DFT results

Within MACE-MPA-0 (machine-learned potential), Bi$_2$LiKO$_6$ in R3, No. 146 is found to have a volume per atom of 14.4 Å³ per atom.
CuAgSr$_4$O$_8$ in C2/m, No. 12 (-4.5% biaxial strain in the (001) plane) was studied in DFT-PBE, where its computed band gap equals 0.00 eV.
Within PBE+U, AgMnTaO4 in P4322 is found to have a volume per atom of 13.8 Å³ per atom.
Within MACE-MPA-0 (machine-learned potential), ZrHf$_3$O$_8$ in P-4m2, No. 115 is found to have a heat of formation of -3.64 eV per atom.
Within SCAN, WVN$_2$ in P-3m1, No. 164 is found to have a volume per atom of 9.3 Å³ per atom.
NbTiSr$_2$O$_6$ in P4/mmm, No. 123 (+1.5% shear strain between [110] and [001]) was studied in DFT-PBE, where its N(E) within ~0.2 eV of E$_F$ equals 0.194 states/eV per atom.
ZrSi3O8 in Immm was studied in SevenNet-0 (machine-learned potential), where its heat of formation equals -2.64 eV per atom.
Ti$_2$Al$_3$ in R-3m, No. 166 was studied in DFT-PBE, where its density ρ equals 3.465 g/cm3, its mean nearest-neighbour distance equals 2.812 Å, its lattice parameter a equals 2.944 Å, its cell length c equals 33.84 Å and its average Ti-site bond length (12 nearest neighbors) equals 2.885 Å.